First-principles data

## rhombohedral Mg₂Zn₃Al (space group R-3m, rhombohedral)
N12 results
atomic volume: 16.7 Å³/atom

## orthorhombic NbPt (space group Pmma, orthorhombic)
PBEsol results
atomic volume: 15.9 Å³/atom